Simulation summary

gaseous GeCl3(OMe), name: trichloro(methoxy)germane by G0W0@ωB97X-D3(BJ)//ωB97X-D3(BJ) (remark: not checked against measurements) → vertical ionization energy from occupied level 12 (counted from the HOMO, degenerate levels as one) 23.0 eV, vertical ionization energy from occupied level 13 (counted from the HOMO, degenerate levels as one) 25.4 eV, vertical ionization energy from occupied level 14 (counted from the HOMO, degenerate levels as one) 26.6 eV, vertical ionization energy from occupied level 15 (counted from the HOMO, degenerate levels as one) 31.6 eV